First-principles data

formula  symmetry  functional  volume [Å³/atom]
HfSi5N8  F-43m, No. 216  GGA-PBEsol  9.1